Within SevenNet-0+D3(BJ) (machine-learned potential), Sc2GaAlO6 [R3] is found to have an energy of formation of -3.07 eV/atom.
GeSi2O6 [C2] (-0.8% uniaxial strain along [001]) was studied in DFT-LDA, where its volume equals 12.1 Å³/atom.
Within HSE06 hybrid DFT, Ge2CO6 [C222] is found to have a calculated smallest direct gap of 5.511 eV.
Within PET-OMat-S+D3(BJ) (machine-learned potential), Cu2PbSnSe4 [I-4] (remark: without LO-TO splitting) is found to have a top optical phonon of 215 cm-1.
Within DFT (PBE), Y2AlN3 [C2/m] (with the lattice vectors of Sc2AlN3) (remark: doubtful: the gap is so narrow that the bands may be crossed or inverted) is found to have a calculated smallest direct gap of 0.033 eV.
Within rigid-ion Morse (force field), BST50 [P4/mmm] (ordering with P4/mmm symmetry, 67% of pairs unlike) is found to have a volume of 12.4 Å³/atom.
Within AM05, CaC2-type strontium carbide is found to have a calculated smallest direct gap of 2.348 eV.
Within PBE+D3, zincblende gallium bismuthide is found to have a density of states within about 0.2 eV of the Fermi level of 0.107 states/eV per atom.
Within DFT (PBEsol), PrAu2Al2 [P4/nmm] (+1.5% biaxial strain parallel to (110), zero out-of-plane strain) is found to have a mean distance to the nearest neighbour of 2.711 Å, a shortest distance from Au to its first shell of neighbours of 2.516 Å and a longest distance from Au to its first shell of neighbours of 2.598 Å.
Within AM05, ZrCd3 [Pm-3m] is found to have a density of states within about 0.2 eV of the Fermi level of 0.771 states/eV per atom and a mean Fermi velocity of 4.037 10⁵ m/s.
TaSi3C2Ge2 [P3m1] was studied in r2SCAN meta-GGA, where its density of states within about 0.2 eV of the Fermi level equals 0.345 states/eV per atom.
An isolated sheet of Al2SeS (with the lattice vectors of Ga2SeS) was studied in HSE06@PBE, where its calculated smallest direct gap equals 3.475 eV.
Li2GeTeO6 [R3] was studied in DFT-LDA, where its hole mass (harmonic mean over directions) equals 2.071 m_e.
YPaO4 [I41/amd] (+1.5% biaxial strain in the (001) plane) was studied in DFT (PBEsol) (remark: without LO-TO splitting), where its top optical phonon equals 645 cm-1.
Al2NP [P3m1] was studied in PW91 (remark: doubtful: the k-mesh, or the interpolation on it, may be too coarse; without LO-TO splitting), where its top optical phonon equals 630 cm-1.
YSc4InN6 [C2/m] was studied in DFT (PBE), where its hole mass (harmonic mean over directions) equals 0.460 m_e.